Calculated properties

When a (1 0 1)-oriented RhLaAsF surface (P4/nmm) (3.6 Å slab) is calculated with HSE12s (remark: doubtful: it includes the strain energy of another functional's geometry), the surface energy is 0.86 J/m².

We ran HSE06 on Y3NpH8 (Pm-3m) (remark: not the ground state) and found that its theoretical band gap is 0.00 eV.

We ran r2SCAN on F substituting for O in WFr2OCl5 (I4mm) (site fraction 1/4) and found that its density of states within about 0.4 eV of the Fermi level is 0.439 states/eV per atom.

When a (1 0 0)-oriented Al2InNP2 surface (I-4m2) (3.7 Å slab) is calculated with HISS, the theoretical smallest direct gap is 1.986 eV.

When ordered Cd0.25Zn0.75Se0.5Te0.5 (Amm2) is calculated with PBEsol, the bulk modulus is 53 GPa.

When Sr substituting for K (site 2 of 2) in BiInK2Cl6 (R3) (site fraction 1/8) is calculated with r2SCAN, the net spin moment of the cell is 1 μB and the largest spin moment on one atom is 0.429 μB.

When Pb substituting for Ga in GaRh5Mg2B2 (P4/mbm) (site fraction 1/4) is calculated with rev-vdW-DF2 (remark: doubtful: it includes the strain energy of another functional's geometry), the substitution energy is 2.11 eV.

We ran HSE06 on a neutral Y-on-Li antisite in YLF (YLiF4) (24-atom simulation cell, with respect to the elemental phases) and found that its formation energy is 3.68 eV.

When In substituting for Ga in GaRhHfMg (F-43m) (site fraction 1/8) is calculated with HSE06, the substitution energy is 0.69 eV.

We ran HSE06 on the (100) surface of Tl2TiO3 (Pnma) (18.9 Å film) (remark: doubtful: the cells may differ in a second way, such as a distortion that only some of them made, so their differences needn't come from the stated change) and found that its theoretical band gap is 3.05 eV.

When a (1 0 0)-oriented Li2RbF3 surface (I4/mmm) (5.8 Å slab) is calculated with r2SCAN, the theoretical smallest direct gap is 6.573 eV.

When Sn4CuAg3La2 (P-4m2) is calculated with mBEEF, the density of states within about 0.4 eV of the Fermi level is 0.367 states/eV per atom.

We ran r2SCAN on Pb2SrSe3 (Immm) and found that its formation energy is -1.24 eV per atom.

We ran vdW-DF2 on a (11-20)-oriented GaSiO3 surface (P-31m) (9.4 Å slab) (remark: doubtful: it includes the strain energy of another functional's geometry) and found that its surface energy is 1.03 J/m².

We ran r2SCAN on a (1 1 0)-oriented Mo3V5 surface (P4/mmm) (10.7 Å slab) and found that its work function is 4.72 eV.

We ran vdW-DF3-opt2 on Sc3In5 (Cmmm) and found that its density of states within about 0.4 eV of the Fermi level is 0.652 states/eV per atom.

When Sn substituting for Ga (site 1 of 2) in PbGa2Br6 (R3) (site fraction 1/8) is calculated with HSE06+D3(BJ), the theoretical widest gap near the Fermi level is 1.749 eV, the theoretical gap between filled and empty levels is 1.198 eV, the net spin moment of the cell is 1 μB and the largest spin moment on one atom is 0.253 μB.

When RhIrCs4Br10 (I4/mmm) is calculated with PET-OMat-S (machine-learned potential) (remark: doubtful: the cell and its end members may not have kept one structure), the energy of mixing from Cs2RhBr5 and Cs2IrBr5 in the P4/mmm structure is -1.465 meV/atom.

When a neutral Al interstitial in ordered In0.75Al0.25P0.25As0.75 (Pm) (32-atom simulation cell, with respect to the elemental phases) is calculated with r²SCAN+D3(BJ), the formation energy is 3.42 eV.

We ran BLYP on SnRuLa (C2/m) (remark: doubtful: it includes the strain energy of another functional's geometry) and found that its formation energy is -0.45 eV per atom.

We ran vdW-DF2 on the (11-20) surface of CsMnInCl6 (P312) (6.5 Å film) (remark: doubtful: it includes the strain energy of another functional's geometry) and found that its surface energy is 0.17 J/m².

When a neutral Mo vacancy in V5Mo (P-3m1) (36-atom cell, V-rich) is calculated with HSE06 (remark: doubtful: it includes the strain energy of another functional's geometry), the formation energy is 3.13 eV.

When the (100) surface of IrAu2Zn5 (I4/mmm) (4.0 Å film) is calculated with r²SCAN+SOC (remark: doubtful: it includes the strain energy of another functional's geometry), the surface energy is 1.03 J/m².

We ran r2SCAN on PbTe2 (I4/mcm) and found that its density of states within about 0.2 eV of the Fermi level is 0.061 states/eV per atom.